Computed values

Q: What does r²SCAN+rVV10 give for a free-standing (-111) slab of monoclinic (P21/c) Hf0.5Zr0.5O2 with 6 cation layers (Hf and Zr in alternate planes, bare, doped with 1 Si for Hf per 44 Å² cell, dopants in the outermost cation layer) (remark: this method missed its lab check)?
A: The segregation energy from the film's middle (negative if favorable) is -1.154 eV per Si.